ferroelectric orthorhombic (Pca2_1) ZrO2(001) sandwiched between RhAl(110) electrodes under short-circuit conditions, 8 cation planes thick, CsCl-type RhAl strained to fit the film, abrupt single-domain model, polarization counted from cubic fluorite, polarized from bottom to top, with one O moved from the film's outermost layer into the electrode at the top interface, one per 80 Å², neutral cell, planes counted from the interface that the polarization points away from | r2SCAN+rVV10 (remark: not checked against measurements; an electrode reconstructed; the defect may be spread over several sites) | layer-resolved density of states at EF for cation layer 1 0.047 per eV per cation | layer-resolved density of states at EF for cation layer 2 0.0018 per eV per cation | layer-resolved density of states at EF for cation layer 3 0.00014 per eV per cation | layer-resolved density of states at EF for cation layer 4 1.3e-05 per eV per cation | layer-resolved density of states at EF for cation layer 5 3.1e-05 per eV per cation | layer-resolved density of states at EF for cation layer 6 0.00047 per eV per cation
reaction Ni(CH2CHCH2)(Cp)* → Ni(CH2CCH2)(Cp)* + H* on Si-terminated NiSi2(111) precovered with 5.2 H per nm², 1.15 nm² of surface per periodic cell | r2SCAN+rVV10//rev-vdW-DF2 (remark: the same calculation in rev-vdW-DF2 missed its lab check on clean surfaces' barriers; the saddle is mainly another motion than the bond's breaking; the clean surface's value is doubtful) | ΔETS relative to the clean surface (gas-phase reference for both) 0.59 eV
organosilicate glass (SiCOH) with one methyl group to three Si (modelled as Si30C10O55H30), reaction Si-O + H2S → Si-SH + H-O of one molecule with one Si-O bond, at one 1.62 Å bond picked as typical, with the attacked Si bonded to 4 O, and the leaving O to 2 Si at an angle of 137° to the bond | r2SCAN+rVV10 (remark: this method missed its lab check on reaction energies; the glass is a bond-switching model; the attacked bond doesn't fully break) | reaction energy ΔE referenced to the isolated molecule and the bare glass, negative if favorable 1.49 eV
aqueous cleavage of the B-O bond of B(OH)2-OPO(OH)2 (a cluster model of borophosphosilicate glass) by water (helped by H3PO4), 1 M etchant, 3 more waters treated explicitly, associative channel | r2SCAN-D4/SMD//B3LYP-D4 (remark: this method missed its lab check) | Gibbs energy change ΔG for forming the prereaction complex from the separated reactants at 25 °C -22.1 kJ/mol
OH-terminated amorphous InGaZnO4 (6.9 OH nm⁻²), band of the Mo-O stretch of O bonded to Ga and Mo (mixed with the Ga-O stretch of O bonded to Ga and Mo; one mode per cell) at the reacting site after the step O-H* + MoO2Cl2 → O-MoO2Cl* + HCl, cell covering 1.2 square nanometres | r2SCAN+rVV10 (remark: not checked against measurements; one small patch, and a learned potential made the glass; the product may have lower forms) | IR band intensity per simulation cell (electric field along the surface normal) 9.1 km/mol
the reaction Ru(hfac)2(CO)2* → Ru(hfac)2(CO)* + CO* on Ru(0001) precovered with 15.7 Zn per nm², 1.59 nm² cell, hfac: hexafluoroacetylacetonate | harmonic transition-state theory on RPBE//rev-vdW-DF2 (remark: may be too fast, as any rise to the separated fragments isn't counted; the reactant is unbound in this method, so this means little) | log10 of the forward rate constant in s⁻¹ at 200 °C -17.0 | log10 of the forward rate constant in s⁻¹ at 300 °C -11.7 | log10 of the forward rate constant in s⁻¹ at 400 °C -8.1
the reaction SiH3CH3* → CH3* + SiH3* on Co/Si-terminated CoSi(100) precovered with 13.7 Si per nm², 1.17 nm² cell | optB88-vdW//rev-vdW-DF2 (remark: the same calculation in rev-vdW-DF2 missed its lab check on clean surfaces' barriers; the clean surface was searched harder than the layer; it binds differently on the clean surface; the clean surface's value is doubtful) | ΔETS relative to the clean surface (gas-phase reference for both) 1.70 eV
ferroelectric orthorhombic hafnium dioxide, interstitial H neighboring an Y-on-Hf substitution, charge +1, spin 1/2, about C1 symmetry, nucleus: Y with 8 O at 2.14 to 3.06 Å and 1 H at 2.75 Å, part of the defect, 2.39 Å from the atom with the most spin | HSE06 (remark: the electron may be partly the host's own; the isotropic part lacks core polarization) | ⁸⁹Y isotropic hyperfine coupling constant 1.30 MHz | ⁸⁹Y dipolar hyperfine coupling constant T (A∥ = A_iso + 2T) -0.55 MHz
substitutional Pd on the W site in amorphous Ru46W28N26, site average | PBEsol on r2SCAN geometries (remark: not checked against measurements; a learned potential made the glass; some hops end in hardly any well; only 2 sites gave a value; sites were chosen for an easy hop of the host's atom) | Em into a neighbouring V_W 0.99 eV | activation energy of the vacancy hop relative to that of W itself (difference in barriers minus vacancy binding) -0.20 eV
amorphous In-Ga-Zn oxide (In:Ga:Zn = 2:3:1), Zn atom (with a share of the trapped electrons; neighbours O at 1.95, 1.96 and 2.34 Å; nearest metal In at 2.53 Å; 0.93 Å from the defect) at an O vacancy with one H 2.9 Å away (charge -1; as H on metal; the missing O was bonded to 2 In and 2 Ga; the metals nearest to the vacant site are Zn at 0.9 Å, In at 2.2 Å, In at 2.4 Å, Ga at 2.6 Å and Zn at 3.4 Å) | r2SCAN (remark: not checked against measurements; a learned potential made the glass; metals trap two of the electrons, and in HSE06 such forms are almost never as stable as charge +1; without the cell's charged background, about 0.2 eV higher per unit of positive charge; with the core hole its sign may differ) | Zn 1s binding energy shift in the initial-state approximation, relative to the Zn mean in the pristine film 1.09 eV | change in the atom's initial-state Zn 1s binding energy on introducing the defect 0.94 eV
bare Ir(111), band of the antisymmetric C-H stretch of CH3 bonded to N (the highest in wavenumber of 3 such; one mode per cell) at the reacting site after the step Hf(NMe2)4 → Hf(NMe2)3* + NMe2*, 1.0 nm² cell | PBEsol (remark: such values missed their lab check in r2SCAN+rVV10; the product may have lower forms) | wave number (harmonic) 3035 cm^-1
aqueous Zn-S scission with HBr as the etching species (Zn(OH)(H2O)2-SH cluster for ZnS), direct mechanism with no adduct intermediate, 3 additional explicit waters, preformed etchant complex at 1 mol/L | ωB97M-V/C-PCM//B3LYP-D4 (remark: this method missed its lab check; the change with temperature is unreliable; the metal has fewer neighbors than in many solids, so may react far more easily than its film; the metal may hold too few waters; ωB97M-V's barriers on metals are below measured ones) | log10 of the Eyring rate constant per bond (s⁻¹) at 80 °C and 1 M preassociated etchant 5.1